Calculated properties

OFR2 gives triclinic Ga5Sc7Ge6O30 in P1 (remark: doubtful: it includes the strain energy of another functional's geometry) an energy of mixing from Sc2GeO5 and Ga2GeO5 in the C2/c structure of 23.83 meV/atom.